We ran RPBE//r2SCAN+rVV10 on the ligand transfer F* + HBr → Br* + HF, which hands Br to a top Hf atom (originally bonded to 6 F) on non-crystalline HfF$_{4}$ (cell area 1.39 nm²) (remark: not checked against measurements; one site of one small amorphous model) and found that its E$_{ads}$ of the reactant prior to reaction (more negative = stronger binding) is 0.16 eV, its E$_{rxn}$, isolated reactants to isolated products is 0.38 eV, its reaction energy from the separated reactants to the adsorbed products, before desorption is 0.53 eV and its E$_{des}$ of the gaseous product is -0.15 eV.
When grain boundary diffusion of S along the Σ5 (210)[001] symmetric tilt grain boundary in fcc Ir is calculated with r2SCAN meta-GGA (remark: this method missed its lab check), the energy of substitutional S relative to the lowest-energy S configuration there is 0.00 eV, the relative stability of the S_Ir–V_Ir pair (energy above the most stable S state there) is 0.59 eV and the energy of the S interstitial/interstitialcy relative to the lowest-energy S configuration there is 0.47 eV.
When N at a subsurface interstitial site of the Co/Si-terminated CoSi(100) surface (most stable subsurface site within 2.15 Å of the surface, 1.3 N per nm²) is calculated with RPBE on rescaled rev-vdW-DF2 geometries (remark: the same calculation in rev-vdW-DF2 missed its lab check on pure metals), the energy referenced to nitrogen adsorbed on the surface is 1.71 eV.
When the band of the symmetric N-H stretch of weakly hydrogen-bonded NH2 bonded to Ga and Hf (one mode per cell) at the reacting site after the step N-H* + HfCl4 → N-HfCl3* + HCl on (10$\bar{1}$0) face of GaN whose topmost Ga atoms each carry one NH$_{2}$ and whose topmost N atoms each carry one H (simulation cell of 1.0 nm²) is calculated with DFT (PBEsol) (remark: not checked against measurements; the product may have lower forms; rough, from few k-points), the absolute IR intensity A per cell (E ∥ surface, both directions summed) is 11 km/mol.